Computed values

BaCaCoN2 (C2/m), (010) surface, ending in BaCaCoN2 over BaCaCoN2 | r2SCAN | surface energy: 0.7 J/m2
PtBa3S2 (Immm), (001) facet, terminated by a half layer of BaPt, with BaS beneath | r2SCAN+rVV10 | surface energy: 0.7 J/m2
2H-copper indium oxide (P63/mmc), (10-11) facet, terminated by a half layer of In, with O beneath | r2SCAN | surface energy: 1.2 J/m2
BaCaV2O7 (Pnma), (001) surface, ending in O over O and O | r2SCAN | surface energy: 0.4 J/m2
CoVB3 (Cmcm), (010) facet, Co-terminated, with B beneath | r2SCAN | surface energy: 2.7 J/m2
AuBaAs (P63/mmc), (10-10) facet, terminated by a half layer of Ba, with AuAs beneath | r2SCAN+rVV10 | surface energy: 1.1 J/m2
CoAs2O6 (P-31m), (0001) surface, ending in half a plane of Co over 3 O | r2SCAN+U | surface energy: 0.9 J/m2
C2H2AgClN2S2 (P212121), (010) facet, terminated by H (out of NH), with Cl, S, AgC, N (out of NH) and C beneath | r2SCAN+rVV10 | surface energy: 0.3 J/m2